DFT results

1. AgAlO2 (P63/mmc), Cd substituting for Al, 1 in 8: GGA-PBEsol substitution energy E_sub 7.54 eV
2. CaCdBr4 (P2/m), free-standing 2D crystal, 1L: PBE+D3(BJ) average nearest-neighbor distance 2.826 Å, geometric thickness (center to center of the outermost atoms) 3.228 Å, a 4.098 Å, b-axis lattice constant 7.062 Å